Computed values

* Sn5Te6 (space group C2/m), Sb substituting for Sn (site 1 of 3), 1 in 15: HSEsol near-Fermi-level density of states (DOS, window half-width ≈ 0.4 eV) 0.428 states/eV per atom